{"formula": "CuAu-I-type Ga2SbAs", "xc": "vdW-DF-cx", "enthalpy of mixing ΔH_mix from the F-43m end members GaSb and GaAs [meV per atom]": 29.62}